Compound	System	Functional	Remark	Energy of mixing from Ta3Br8 and Ta3Cl8 as such sheets [meV/atom]
Ta3Br4Cl4	sheet	PET-OMAD-S (machine-learned potential)	doubtful: the cell and its end members may not have kept one structure	2.151